How well do first-principles methods describe FePSe (P21/c)?

### Density
| source | value | notes |
|---|---|---|
| hybrid DFT (HSE06) | 6.5 g/cm³ | calculated |
| r2SCAN+rVV10 | 6.37 g/cm³ | calculated |
| DFT (r2SCAN) | 6.357 g/cm³ | calculated |
| expt. | 6.2 g/cm³ | arsenopyrite type, 298 K, X-ray density |